Calculated properties

PBEsol run on ordered Mg0.5Zn0.5O, slab model of the (110) surface, ~8 Å slab cut parallel to {100} of the cubic parent structure, with Sn occupying the outermost Zn sites finished: ionization energy = 4.7 eV
MACE-MPA-0 (machine-learned potential) run on rhombohedral Ta2Nb2C3 (R3m, No. 160) finished: bulk modulus = 296 GPa
LDA run on tetragonal CuO (P4_2/mmc, No. 131), (101) slab, d_slab = 10.2 Å finished: work function = 5.9 eV; vs experimental value: CuO (C2/c): work function 5.34 eV (photoemission)
PBE run on trigonal ordered Mg0.5Zn0.5Se (P3m1, No. 156), neutral vacant Mg site (Va(Mg)), supercell size: 36 atoms (remark: doubtful: the moment doesn't fit the electron count, so bands are partly filled on this k-mesh) finished: net spin moment of the cell = 0.561 μB, largest spin moment on one atom = 0.116 μB
PBE0@PBE run on cristobalite-like BPO4 finished: theoretical widest gap near the Fermi level = 10.33 eV, theoretical gap between filled and empty levels = 10.33 eV
PBEsol run on tetragonal TiNbO4 (I-4m2, No. 119), (100) slab, d_slab = 3.9 Å finished: density of states within about 0.2 eV of the Fermi level = 0.398 states/eV per atom, largest spin moment on one atom = 0.000 μB
PBE+D4 run on 4H-SiC (P63mc), (10-10) surface, 5.3 Å film, hydrogen-capped finished: electron affinity = 1.7 eV
PBE run on trigonal ordered In0.5Al0.5As0.5Sb0.5 (P3m1, No. 156), (11-20) slab, d_slab = 6.4 Å finished: electron affinity = 4.4 eV
r2SCAN run on CoCO3 (R-3c), In substituting for Co, 1 in 8 (remark: not the ground state) finished: net spin moment of the cell = 20 μB, largest spin moment on one atom = 2.634 μB
PBE run on CsCl-type MgAg, (110) slab, d_slab = 9.3 Å finished: work function = 4.0 eV
LDA run on Mg2GaAl3O8 (R-3m), Ge substituting for Al, 1 in 6 (remark: doubtful: it includes the strain energy of another functional's geometry) finished: substitution energy = 5.9 eV
HSE06 run on orthorhombic HfTi2SnO8 (Imm2, No. 44) finished: theoretical band gap = 3.4 eV